Calculated properties

DFT (r2SCAN) run on ordered In0.3Ga0.3Al0.4P0.6Sb0.4 (Cm) finished: crystallographic density Dx = 4.375 g/cm3, mean nearest-neighbour (NN) spacing = 2.474 angstrom, lattice parameter a = 34.06 angstrom, unit-cell parameter b = 4.145 angstrom, unit-cell edge length c = 7.192 angstrom, β (conventional cell) = 93.90 °
DFT (r2SCAN) run on Ga2In3BAsSb5 (Pmm2) finished: crystallographic density Dx = 5.645 g/cm3, mean nearest-neighbour (NN) spacing = 2.544 angstrom, lattice parameter a = 4.307 angstrom, unit-cell parameter b = 12.92 angstrom, unit-cell edge length c = 6.230 angstrom, mean B–neighbor distance (4 nearest neighbors) = 2.402 angstrom
DFT (r2SCAN) run on Ba12Sr10CaMg (C2/m) finished: crystallographic density Dx = 3.050 g/cm3, mean nearest-neighbour (NN) spacing = 4.085 angstrom, lattice parameter a = 12.05 angstrom, unit-cell parameter b = 20.70 angstrom, unit-cell edge length c = 12.03 angstrom, β (conventional cell) = 110.1 °
hybrid DFT (HSE06) run on Ra2Mg2SbPH2 (Pm) finished: crystallographic density Dx = 5.470 g/cm3, mean nearest-neighbour (NN) spacing = 2.305 angstrom, mean P–neighbor distance (3 nearest neighbors) = 2.600 angstrom, mean Sb–neighbor distance (3 nearest neighbors) = 2.827 angstrom
hybrid DFT (HSE06) run on ordered MgTe0.75S0.25 (Amm2) finished: crystallographic density Dx = 3.341 g/cm3, mean nearest-neighbour (NN) spacing = 2.627 angstrom, lattice parameter a = 4.469 angstrom, unit-cell parameter b = 10.89 angstrom, unit-cell edge length c = 10.46 angstrom, mean Te–neighbor distance (4 nearest neighbors) = 2.775 angstrom
hybrid DFT (HSE06) run on HfSi2C3 (Imm2) finished: crystallographic density Dx = 6.279 g/cm3, mean nearest-neighbour (NN) spacing = 1.924 angstrom, mean Hf–neighbor distance (4 nearest neighbors) = 2.153 angstrom
DFT (r2SCAN) run on Hf2ScRh2In3 (Ama2) finished: crystallographic density Dx = 10.07 g/cm3, mean nearest-neighbour (NN) spacing = 2.810 angstrom, lattice parameter a = 6.594 angstrom, unit-cell parameter b = 12.79 angstrom, unit-cell edge length c = 7.447 angstrom, mean Hf–neighbor distance (12 nearest neighbors) = 3.036 angstrom
hybrid DFT (HSE06) run on SiCN2 (Pmn21) finished: crystallographic density Dx = 3.195 g/cm3, mean nearest-neighbour (NN) spacing = 1.530 angstrom, lattice parameter a = 2.621 angstrom, unit-cell parameter b = 4.415 angstrom, unit-cell edge length c = 6.118 angstrom, mean C–neighbor distance (4 nearest neighbors) = 1.614 angstrom
DFT (r2SCAN) run on TaNbNi2Si2 (Pmn21) finished: crystallographic density Dx = 9.298 g/cm3, mean nearest-neighbour (NN) spacing = 2.396 angstrom, lattice parameter a = 3.669 angstrom, unit-cell parameter b = 6.197 angstrom, unit-cell edge length c = 7.028 angstrom, mean Nb–neighbor distance (11 nearest neighbors) = 2.744 angstrom
DFT (r2SCAN) run on Ti3Mo (Fm-3m) (remark: doubtful) finished: crystallographic density Dx = 6.005 g/cm3, mean nearest-neighbour (NN) spacing = 2.781 angstrom, lattice parameter a = 6.423 angstrom, mean Mo–neighbor distance (8 nearest neighbors) = 2.781 angstrom, mean Ti–neighbor distance (8 nearest neighbors) = 2.781 angstrom
DFT (r2SCAN) run on Tl5In3C6 (Pm) finished: crystallographic density Dx = 9.220 g/cm3, mean nearest-neighbour (NN) spacing = 2.279 angstrom, lattice parameter a = 6.597 angstrom, unit-cell parameter b = 3.804 angstrom, unit-cell edge length c = 10.56 angstrom, β (conventional cell) = 102.0 °
DFT-PBEsol run on La2PdPtGe2N2 (P-4m2) finished: crystallographic density Dx = 9.096 g/cm3, mean nearest-neighbour (NN) spacing = 2.142 angstrom, mean Pd–neighbor distance (8 nearest neighbors) = 2.631 angstrom, mean Pt–neighbor distance (8 nearest neighbors) = 2.631 angstrom
DFT (r2SCAN) run on Ba4ZnCuH12 (Cmmm) finished: crystallographic density Dx = 4.706 g/cm3, mean nearest-neighbour (NN) spacing = 2.127 angstrom, lattice parameter a = 5.736 angstrom, unit-cell parameter b = 14.81 angstrom, unit-cell edge length c = 5.736 angstrom, mean Cu–neighbor distance (2 nearest neighbors) = 1.577 angstrom
DFT (r2SCAN) run on ScNiPt4 (Cmmm) finished: crystallographic density Dx = 14.90 g/cm3, mean nearest-neighbour (NN) spacing = 2.588 angstrom, lattice parameter a = 5.282 angstrom, unit-cell parameter b = 8.456 angstrom, unit-cell edge length c = 4.411 angstrom, mean Ni–neighbor distance (6 nearest neighbors) = 2.529 angstrom
DFT (r2SCAN) run on Mg2La2N2SO (Pm) finished: crystallographic density Dx = 4.486 g/cm3, mean nearest-neighbour (NN) spacing = 2.175 angstrom, mean O–neighbor distance (2 nearest neighbors) = 2.033 angstrom, mean S–neighbor distance (2 nearest neighbors) = 2.444 angstrom
DFT (r2SCAN) run on K3Ag5F8 (Amm2) finished: crystallographic density Dx = 5.303 g/cm3, mean nearest-neighbour (NN) spacing = 2.490 angstrom, lattice parameter a = 6.202 angstrom, unit-cell parameter b = 6.764 angstrom, unit-cell edge length c = 12.07 angstrom, mean Ag–neighbor distance (6 nearest neighbors) = 2.507 angstrom
DFT (r2SCAN) run on ZnInN (P4/nmm) finished: crystallographic density Dx = 6.974 g/cm3, mean nearest-neighbour (NN) spacing = 2.184 angstrom, mean Zn–neighbor distance (5 nearest neighbors) = 2.156 angstrom
DFT (r2SCAN) run on PbHf2ZrO7 (P21/m) finished: crystallographic density Dx = 7.986 g/cm3, mean nearest-neighbour (NN) spacing = 2.037 angstrom, lattice parameter a = 7.028 angstrom, unit-cell parameter b = 3.980 angstrom, β (conventional cell) = 98.06 °, mean Zr–neighbor distance (6 nearest neighbors) = 2.122 angstrom
DFT-PBEsol run on K6Na6BiSb3 (Cm) finished: crystallographic density Dx = 2.783 g/cm3, mean nearest-neighbour (NN) spacing = 3.326 angstrom, lattice parameter a = 23.27 angstrom, unit-cell parameter b = 5.549 angstrom, unit-cell edge length c = 9.603 angstrom, β (conventional cell) = 114.4 °
DFT (r2SCAN) run on PdNi5Te8 (F-43m) finished: crystallographic density Dx = 7.562 g/cm3, mean nearest-neighbour (NN) spacing = 2.537 angstrom, lattice parameter a = 10.77 angstrom, mean Te–neighbor distance (4 nearest neighbors) = 2.569 angstrom
hybrid DFT (HSE06) run on Ca3MgO8 (R-3) finished: crystallographic density Dx = 3.093 g/cm3, mean nearest-neighbour (NN) spacing = 1.736 angstrom, lattice parameter a = 7.470 angstrom, unit-cell edge length c = 9.082 angstrom, mean Mg–neighbor distance (6 nearest neighbors) = 2.143 angstrom, mean Ca–neighbor distance (6 nearest neighbors) = 2.348 angstrom
hybrid DFT (HSE06) run on Zr5GeN8 (I-4) finished: crystallographic density Dx = 6.813 g/cm3, mean nearest-neighbour (NN) spacing = 2.080 angstrom, lattice parameter a = 6.717 angstrom, unit-cell edge length c = 6.922 angstrom, mean Zr–neighbor distance (8 nearest neighbors) = 2.378 angstrom, mean Ge–neighbor distance (8 nearest neighbors) = 2.341 angstrom
DFT (r2SCAN) run on CoPd2NiGe8 (C2) finished: crystallographic density Dx = 7.919 g/cm3, mean nearest-neighbour (NN) spacing = 2.510 angstrom, lattice parameter a = 5.884 angstrom, unit-cell parameter b = 11.18 angstrom, unit-cell edge length c = 5.810 angstrom, β (conventional cell) = 90.12 °
DFT-PBEsol run on MnFe3Au8Zn4 (Pm-3m) finished: crystallographic density Dx = 14.21 g/cm3, mean nearest-neighbour (NN) spacing = 2.685 angstrom, lattice parameter a = 6.220 angstrom, mean Mn–neighbor distance (8 nearest neighbors) = 2.711 angstrom, mean Fe–neighbor distance (8 nearest neighbors) = 2.688 angstrom
DFT (r2SCAN) run on Ta2Nb6Co (Immm) finished: crystallographic density Dx = 10.54 g/cm3, mean nearest-neighbour (NN) spacing = 2.769 angstrom, lattice parameter a = 3.298 angstrom, unit-cell parameter b = 9.621 angstrom, unit-cell edge length c = 9.715 angstrom, mean Ta–neighbor distance (14 nearest neighbors) = 3.020 angstrom
DFT (r2SCAN) run on Ti12HfIn3 (Imm2) finished: crystallographic density Dx = 6.255 g/cm3, mean nearest-neighbour (NN) spacing = 2.913 angstrom, lattice parameter a = 5.957 angstrom, unit-cell parameter b = 9.553 angstrom, unit-cell edge length c = 10.24 angstrom, mean In–neighbor distance (12 nearest neighbors) = 2.962 angstrom
DFT (r2SCAN) run on Sn2SbTe4 (Fdd2) finished: crystallographic density Dx = 5.955 g/cm3, mean nearest-neighbour (NN) spacing = 2.995 angstrom, lattice parameter a = 14.82 angstrom, unit-cell parameter b = 14.96 angstrom, unit-cell edge length c = 8.746 angstrom, mean Te–neighbor distance (4 nearest neighbors) = 3.093 angstrom
r2SCAN+D3(BJ) run on ordered Hf0.25Zr0.25Ti0.5SSe (C2/m) finished: crystallographic density Dx = 5.080 g/cm3, mean nearest-neighbour (NN) spacing = 2.549 angstrom, lattice parameter a = 24.46 angstrom, unit-cell parameter b = 3.595 angstrom, unit-cell edge length c = 6.223 angstrom, β (conventional cell) = 104.7 °
DFT (r2SCAN) run on Nb4WAl (C2/m) finished: crystallographic density Dx = 9.266 g/cm3, mean nearest-neighbour (NN) spacing = 2.771 angstrom, lattice parameter a = 10.00 angstrom, unit-cell parameter b = 3.325 angstrom, unit-cell edge length c = 6.567 angstrom, β (conventional cell) = 107.1 °
DFT (r2SCAN) run on ZrSe2 (Fd-3m) finished: crystallographic density Dx = 5.175 g/cm3, mean nearest-neighbour (NN) spacing = 2.700 angstrom, lattice parameter a = 10.86 angstrom, mean Se–neighbor distance (3 nearest neighbors) = 2.700 angstrom [observed: ZrSe2 (P-3m1): density 5.47 g/cm³]
DFT (r2SCAN) run on TiPtCoCu (P21/m) finished: crystallographic density Dx = 11.67 g/cm3, mean nearest-neighbour (NN) spacing = 2.476 angstrom, lattice parameter a = 4.748 angstrom, unit-cell parameter b = 4.284 angstrom, unit-cell edge length c = 5.115 angstrom, β (conventional cell) = 90.24 °
DFT (r2SCAN) run on ordered Hg0.4Zn0.1Cd0.5S0.6Te0.4 (Cm) finished: crystallographic density Dx = 6.179 g/cm3, mean nearest-neighbour (NN) spacing = 2.565 angstrom, lattice parameter a = 35.42 angstrom, unit-cell parameter b = 4.321 angstrom, unit-cell edge length c = 7.507 angstrom, β (conventional cell) = 93.96 °